Calculated properties

When a Zn atom (bonded to 4 O; 3.69 Å from the defect) at an O vacancy (charge +2; the missing O was bonded to 4 Zn; nearest metals Zn at 2.2 Å, Zn at 2.4 Å, Zn at 2.5 Å, Zn at 2.8 Å and Zn at 3.5 Å) in amorphous In-Zn oxide (In:Zn = 1:3) is calculated with HSE06 on r²SCAN geometries (remark: such values missed their lab check; a learned potential made the glass; the sign means little, as η is near 1), the quadrupole coupling C_Q of ⁶⁷Zn is -27.3 MHz.

We ran LAK on r²SCAN geometries on a Zn atom (bonded to 4 O; 2.86 Å from the defect) at interstitial H (charge -1; as H on metal; nearest metals Zn at 1.7 Å, Zn at 2.0 Å, Zn at 2.4 Å, Zn at 2.5 Å and Zn at 2.9 Å) in amorphous Ga-Zn-O with Ga:Zn = 1:5 (remark: such values missed their lab check; a learned potential made the glass; usually not the lowest form at this charge) and found that its quadrupole coupling C_Q of ⁶⁷Zn is -24.0 MHz.

We ran HSE06 on r²SCAN geometries on a Zn atom (bonded to 4 O; 3.47 Å from the defect) (the lower in coupling of 2 such) at an O vacancy holding one H (charge -1; as H on metal; the missing O was bonded to 2 Ga and 1 Zn; nearest metals Ga at 1.2 Å, Ga at 1.8 Å, Zn at 2.1 Å, Ga at 3.4 Å and Ga at 3.7 Å) in amorphous Ga-Zn-O with Ga:Zn = 1:1 (remark: such values missed their lab check; a learned potential made the glass; metals trap two of the electrons; the sign means little, as η is near 1) and found that its quadrupole coupling C_Q of ⁶⁷Zn is -19.7 MHz.

We ran r2SCAN on a Zn atom (bonded to 4 O; 3.14 Å from the defect) at interstitial H (charge -1; as H on metal; nearest metals Zn at 1.7 Å, Zn at 1.8 Å, Zn at 2.8 Å, Zn at 3.1 Å and In at 3.5 Å) in amorphous In-Zn-O with In:Zn = 1:1 (remark: such values missed their lab check; a learned potential made the glass; usually not the lowest form at this charge) and found that its quadrupole coupling C_Q of ⁶⁷Zn is 12.4 MHz and its field-gradient asymmetry η is 0.16.

We ran r2SCAN on a Zn atom (bonded to 4 O at 1.95 to 2.03 Å) (the higher in coupling of 2 such) in amorphous In-Zn-O with In:Zn = 1:2 (defect-free, melt-quenched sample 3) (remark: such values missed their lab check; a learned potential made the glass) and found that its quadrupole coupling C_Q of ⁶⁷Zn is 17.1 MHz and its field-gradient asymmetry η is 0.68.

We ran LAK on r²SCAN geometries on a Zn atom (bonded to 5 O; 3.51 Å from the defect) at interstitial H (charge +1; as a hydroxyl; nearest metals Ga at 2.4 Å, Ga at 2.5 Å, In at 2.6 Å, Ga at 2.7 Å and In at 3.0 Å) in amorphous In-Ga-Zn oxide (In:Ga:Zn = 1:2:1) (remark: such values missed their lab check; a learned potential made the glass) and found that its quadrupole coupling C_Q of ⁶⁷Zn is 11.8 MHz.

We ran HSE06 on r²SCAN geometries on a Zn atom (bonded to 5 O; 3.91 Å from the defect) at interstitial H (charge -1; as H on metal; nearest metals Ga at 1.6 Å, Ga at 2.5 Å, Ga at 2.9 Å, Ga at 3.0 Å and Ga at 3.2 Å) in amorphous Ga-Zn-O with Ga:Zn = 2:1 (remark: such values missed their lab check; a learned potential made the glass; usually not the lowest form at this charge) and found that its quadrupole coupling C_Q of ⁶⁷Zn is 16.6 MHz.

We ran r2SCAN on a Zn atom (neighbours O at 1.90, 1.90 and 2.00 Å; H at 1.63 Å; nearest metal Zn at 2.82 Å; 1.63 Å from the defect) at interstitial H (charge -1; as H on metal; nearest metals Zn at 1.6 Å, Zn at 1.7 Å, Zn at 2.8 Å, Zn at 2.8 Å and Ga at 2.9 Å) in a-InGaZnO (In:Ga:Zn = 1:3:6) (remark: such values missed their lab check; a learned potential made the glass; usually not the lowest form at this charge; includes a lasting rearrangement of the glass) and found that its quadrupole coupling C_Q of ⁶⁷Zn is 8.3 MHz and its field-gradient asymmetry η is 0.78.

When a Zn atom (bonded to 4 O; 2.92 Å from the defect) at interstitial H (charge -1; as H on metal; nearest metals In at 1.8 Å, Zn at 2.7 Å, In at 2.8 Å, Zn at 2.9 Å and Zn at 2.9 Å) in amorphous In-Zn oxide (In:Zn = 1:5) is calculated with LAK on r²SCAN geometries (remark: such values missed their lab check; a learned potential made the glass; usually not the lowest form at this charge; includes a lasting rearrangement of the glass), the quadrupole coupling C_Q of ⁶⁷Zn is 24.1 MHz.

We ran HSE06 on r²SCAN geometries on a Zn atom (bonded to 4 O; 3.17 Å from the defect) at interstitial H (charge +1; as a hydroxyl; nearest metals In at 2.6 Å, In at 2.6 Å, In at 2.7 Å, Zn at 2.8 Å and Zn at 2.9 Å) in amorphous In-Zn-O with In:Zn = 2:1 (remark: such values missed their lab check; a learned potential made the glass) and found that its quadrupole coupling C_Q of ⁶⁷Zn is 8.1 MHz.

We ran LAK on r²SCAN geometries on a Zn atom (bonded to 4 O; 3.99 Å from the defect) at interstitial H (charge -1; as H on metal; nearest metals Zn at 1.6 Å, Zn at 1.8 Å, Ga at 3.2 Å, Ga at 3.4 Å and Zn at 3.5 Å) in amorphous Ga-Zn-O with Ga:Zn = 1:2 (remark: such values missed their lab check; a learned potential made the glass; usually not the lowest form at this charge; includes a lasting rearrangement of the glass) and found that its quadrupole coupling C_Q of ⁶⁷Zn is 27.9 MHz.

When a Zn atom (bonded to 4 O; 3.24 Å from the defect) at an O vacancy (charge 0; the missing O was bonded to 1 Ga and 2 Zn; nearest metals Ga at 1.5 Å, Zn at 1.7 Å, Zn at 2.2 Å, Zn at 3.1 Å and Zn at 3.2 Å) in a-InGaZnO (In:Ga:Zn = 1:1:4) is calculated with LAK on r²SCAN geometries (remark: such values missed their lab check; a learned potential made the glass; the sign means little, as η is near 1), the quadrupole coupling C_Q of ⁶⁷Zn is 15.8 MHz.

We ran r2SCAN on a Zn atom (bonded to 4 O; 3.26 Å from the defect) at an O vacancy holding one H (charge -1; as H on metal; the missing O was bonded to 2 In and 2 Zn; nearest metals In at 1.4 Å, In at 2.3 Å, Zn at 2.4 Å, Zn at 3.1 Å and Zn at 3.1 Å) in amorphous In-Ga-Zn oxide (In:Ga:Zn = 2:1:3) (remark: such values missed their lab check; a learned potential made the glass; it may ionize in a larger cell; metals trap two of the electrons, and in HSE06 such forms are almost never as stable as charge +1) and found that its quadrupole coupling C_Q of ⁶⁷Zn is 31.4 MHz and its field-gradient asymmetry η is 0.18.

We ran LAK on r²SCAN geometries on a Zn atom (bonded to 5 O; 3.71 Å from the defect) at an O vacancy with one H 3.2 Å away (charge -1; as H on metal; the missing O was bonded to 1 In, 1 Ga and 1 Zn; the metals nearest to the vacant site are In at 1.7 Å, In at 2.0 Å, In at 2.3 Å, Zn at 2.3 Å and Zn at 3.7 Å) in amorphous In-Ga-Zn oxide (In:Ga:Zn = 5:1:6) (remark: such values missed their lab check; a learned potential made the glass; the structure isn't a minimum in HSE06; metals trap two of the electrons, and in HSE06 such forms are almost never as stable as charge +1) and found that its quadrupole coupling C_Q of ⁶⁷Zn is -13.5 MHz.